DFT results

HSE06 on r2SCAN geometries run on InGaZnO4 in the amorphous state, O atom (bonded to 2 In and 1 Ga; 2.72 Å from the defect) at interstitial H (charge -1; as a hydroxyl; nearest metals Ga at 2.5 Å, Ga at 2.5 Å, Ga at 2.8 Å, Ga at 2.9 Å and In at 3.0 Å) (remark: such values missed their lab check; a learned potential made the glass; metals trap two of the electrons, and in HSE06 such forms are almost never as stable as charge +1; includes a lasting rearrangement of the glass) finished: quadrupole coupling C_Q of ¹⁷O = 6.00 MHz